(111) face of bare gold, ordered monolayer of the thiol C2H6S (R-SH → RS* + ½ H2, R = ethyl) by optB88-vdW on rev-vdW-DF2 geometries (remark: this kind of calculation missed its lab check; without the metal adatoms that real thiolates bind; without the herringbone reconstruction) -> grafting density giving the lowest per-molecule energy (of 3.92, 4.58 and 5.49) 4.58 molecules/nm²
bond-breaking step C2H4* → CH2CH* + H* on carbon-precovered iridium (111), 3.9 C nm⁻², lateral cell area: 1.03 nm² by harmonic transition-state theory on rev-vdW-DF2 (remark: this method missed its lab check on clean surfaces' barriers; the search may have missed a lower arrangement of the layer) -> log10(kf/s⁻¹) at 200 °C 9.2, log10(kf/s⁻¹) at 300 °C 9.9, log10(kf/s⁻¹) at 400 °C 10.3
a-HfO2 functionalized with OH at 6.7 groups/nm², C atom (bonded to 3 H and C) of intact adsorbed EtSH, adsorbate coverage of 0.84 per nm² by r2SCAN ΔSCF on r2SCAN+rVV10 geometries (remark: not checked against measurements; one small patch, and a learned potential made the glass) -> C 1s core-level shift vs. C bonded to 3 H and C in gaseous EtSH -1.17 eV, initial-state part of the C 1s shift (relative to C bonded to 3 H and C in gaseous EtSH) 0.03 eV, final-state (screening) part of the C 1s shift (relative to C bonded to 3 H and C in gaseous EtSH) -1.20 eV
indium phosphide InP, Ga incorporated on the P sublattice (GaP), μ_tot(q = -1) = 1 μB, μ_tot(q = -2) = 0 μB by DD-r2SCAN (remark: such values missed their lab check) -> Franck–Condon relaxation energy in charge state -1 after a vertical transition from charge state -2 0.23 eV, Huang–Rhys S of the final charge state -1 after a vertical transition at the geometry of charge state -2 16, effective vibrational quantum ħΩ at charge -1 along the generalized coordinate Q between charge states -1 and -2 13 meV, Franck–Condon relaxation energy in charge state -2 after a vertical transition from charge state -1 0.26 eV, Huang–Rhys S of the final charge state -2 after a vertical transition at the geometry of charge state -1 16, effective vibrational quantum ħΩ at charge -2 along the generalized coordinate Q between charge states -1 and -2 15 meV